Computed values

[r2SCAN meta-GGA] BaAl(BO3)F2 (P-62c): vibrational free energy (50 K) = 84 meV/atom, vibrational free energy (100 K) = 82 meV/atom, vibrational free energy (200 K) = 73 meV/atom, vibrational free energy (298 K) = 56 meV/atom, vibrational free energy (600 K) = -27 meV/atom, vibrational free energy (1000 K) = -189 meV/atom
[r2SCAN meta-GGA] trigonal HfCu₂P₂ (P-3m1): electron phonon coupling lambda = 0.13, three lowest branches share of lambda = 20 %, superconducting temperature = 0.00 K, superconducting temperature anisotropic = 0.00 K, Sommerfeld coefficient with phonon enhancement = 1.3 mJ/(K² mol of formula units), states of both spins at Fermi level = 0.10 per eV per atom
[HSE06+SOC] BaAl2Si3O4N4 (Cmc21), electrons: Seebeck coefficient at 900 K (doping 1e+18 per cm³) = -565 μV/K, Seebeck coefficient at 900 K (doping 1e+19 per cm³) = -368 μV/K, Seebeck coefficient at 900 K (doping 1e+20 per cm³) = -182 μV/K, Seebeck coefficient at 900 K (doping 1e+21 per cm³) = -51 μV/K
[r2SCAN+SOC] orthorhombic Ag₅(AsO₄)F₂ (Amm2), p-type conduction (remark: The undoped crystal's own electrons and holes change the coefficient by 10 μV/K or more up to 10²⁰ per cm³ at 300 K, up to 10²⁰ at 600 K and up to 10²¹ at 900 K, and the second set's often at heavier doping and lower temperature too. Those values, of which some even have their sign reversed, hang on the gap, and on giving electrons and holes the same relaxation time. r2SCAN usually makes a gap too narrow. HSE06 gives these bands a gap of 1.15 eV): Seebeck coefficient at 300 K (doping 1e+18 per cm³) = -74 μV/K, Seebeck coefficient at 300 K (doping 1e+19 per cm³) = 0 μV/K, Seebeck coefficient at 300 K (doping 1e+20 per cm³) = 246 μV/K, Seebeck coefficient at 300 K (doping 1e+21 per cm³) = 95 μV/K